Task: estimate the GGA-PBEsol result for a 6-atom Rh cluster on Si(111), with one CH3 on each top Si atom (lowest form found, unreacted with the surface) (remark: the same calculation in r2SCAN+rVV10 missed its lab check; an atom lies within the surface; may include a change of the surface itself; the lowest form lies wholly beneath the top layer; a cluster reacted with the surface in this method; the flat form isn't level).
Answer: excess energy per atom relative to the bulk metal -0.17 eV, Eb/n relative to isolated gas-phase atoms (positive = bound) 6.84 eV and ΔE of fission into supported clusters of size 3 and 3 1.76 eV

Q: What does HSE give for Al on Ti's site next to interstitial H in rutile TiO2 (P42/mnm) (charge +1, spin 1/2, about C1 symmetry, nucleus: O with 2 Ti at 1.86 to 2.06 Å and 1 Al at 1.90 Å, 2.66 Å from the atom with the most spin)?
A: The p-projected spin magnetization within the atom's PAW sphere is 0.026 electrons.

Q: What does r2SCAN+rVV10 give for polar orthorhombic (Pca21) ZrO2 with Ce on 12.5% of the cation sites (clamped to the polar phase's (111) plane at -2% biaxial strain, in its own lowest orientation, one quasi-random Zr28Ce4O64 cell)?
A: The Q_Bader(Ce), mean is 2.41 e, the Q_Bader(Zr), mean is 2.69 e and the Q_Bader(O), mean is -1.33 e.

Q: What does RPBE give for an O DB with three Hf back bonds near the amorphous HfO2/monolayer WS2 interface (1.8 Å into the amorphous HfO2 from interface 1, total charge 0, reaction: O-H + H′2 → O-H′ + HH′) (remark: one path at one site in one model; an end point may not be fully relaxed; not checked against measurements)?
A: The E_rel of the initial state (ref. charge-neutral passivated site alone and free H2) is 0.43 eV.

Task: estimate the DD-r2SCAN result for the Cd–Fe complex (Cd_Ga–Fe_Ga) in GaN (minimum-energy configuration at every charge state) (remark: not checked against measurements).
Answer: relaxation volume ΔV_rel of the -1 charge state, Fermi energy at the valence band edge 9.7 Å³, relaxation volume for q = -1, EF at the CBM 3.6 Å³, strain derivative of the defect formation energy, dE_f/dε, for biaxial tension in the (001) plane, q = -1, EF at the VBM -178 meV/%, minimum ∂E_form/∂ε over orientations, uniaxial tension along [100] with lateral relaxation, charge state -1, Fermi level at Ev -61 meV/% and maximum strain derivative of the defect formation energy over orientations, uniaxial tension along [100], charge state -1, Fermi level at the VBM -59 meV/%

Task: estimate the HSE result for an O vacancy with added N near the interface of amorphous Al2O3 on amorphous InGaZnO4 (6.6 Å into the amorphous InGaZnO4 from interface 2) (remark: one site in one model; the defect moves or rebonds away from this site).
Answer: M_tot (spin) for charge state +5 0.00 μ_B, shortest bond length of the N atom, to O, charge state +5 1.220 Å and IAO charge on the nitrogen atom (q = +5) 0.35 e

Q: What does r2SCAN+rVV10 give for polar orthorhombic (Pca21) ZrO2 with La on 6.25% of the cation sites, Sc on 6.25% of the cation sites and compensating vacancies on 3.12% of the O sites (stress-free, one quasi-random Zr28La2Sc2O62 cell, uniform polarization reversal with oxygen crossing the cation planes, through Pbcm) (remark: this method missed its lab check; a more distorted form of the stress-free polar phase is lower; real films switch at far lower fields)?
A: The intrinsic coercive field from the maximum slope of the switching path, forward is 15.2 MV/cm and the backward-switching intrinsic Ec, from the steepest gradient of the energy–polarization path is 19.2 MV/cm.

Q: What does HSE06 ΔSCF give for an O atom (bonded to 4 Hf at 2.11 to 2.83 Å; 4.6 Å from the defect's centre; 5.9 Å into the amorphous HfO2 from the interface) at an O vacancy (charge +2; 5.1 Å into the amorphous HfO2 from the interface) in a stack of amorphous Al2O3 capped with amorphous HfO2 (remark: atoms' shifts narrowly missed their lab check; one small model of the interface; includes a wider rearrangement of the stack)?
A: The change in the same atom's O 1s binding energy on introducing the defect is 0.37 eV.

Task: estimate the r2SCAN+rVV10 result for the reaction HCl(g) → HCl(surface, split or whole) on initially bare tetragonal SrTiO3(001), SrO-ended, after adsorbing 9.9 HCl per nm² (1.21 nm² cell) (remark: not checked against measurements; a rebuilt layer, which a real surface needn't reach).
Answer: coverage-averaged reaction energy, 0 → this coverage -1.77 eV and mean ΔE_rxn from 7.4 nm⁻² up to this coverage -1.23 eV

Q: What does r2SCAN+rVV10 give for a parallel-plate capacitor of wurtzite-type Al0.67Sc0.33N(0001) with both Mo(110) plates grounded (8 cation planes thick, ordered alloy with zigzag chains of the rarer cation, bcc Mo strained to fit the film, abrupt single-domain model, with 1/3 N added for each outermost cation at its top interface, polarized away from the top interface) (remark: not checked against measurements; an electrode reconstructed)?
A: The out-of-plane E-field in the film (negative if depolarizing) is 1.4 MV/cm.

Q: What does r²SCAN give for c-Si (Fd-3m) at a substitutional V doping level of 7.7×10²⁰ cm⁻³ (atomic fraction 1.56%) (neutral dopants arranged periodically, fixed undoped r2SCAN cell, without spin-orbit interaction) (remark: not checked against measurements; its carriers are neither clearly free nor bound; the valence band edge is ill-defined)?
A: The average energy of the majority-spin V d states in the valence band relative to the VB edge is -0.48 eV, the bottom of the majority-spin V d level in the valence band (above the valence band edge) is -1.36 eV, the top of the V d level in the VB, majority spin, relative to the VBM is -0.16 eV, the occupation of the V d state in the valence band, majority-spin channel is 99 % and the share on V of the majority-spin V d level in the valence band is 58 %.

Task: estimate the PBEsol on HSE06 geometries result for the Zn–F complex (Zn_In–F_i) in bixbyite In2O3 (No. 206) (charge -1, spin 1/2, on the In site with 6 O at a mean 2.18 Å, about C1 symmetry, nucleus: In with 6 O at 2.11 to 2.24 Å, 3.53 Å from the atom with the most spin) (remark: the isotropic part lacks core polarization).
Answer: isotropic part of the ¹¹⁵In hyperfine interaction -33.2 MHz and axial hyperfine parameter b for indium-115 (with A∥ = a + 2b) 0.60 MHz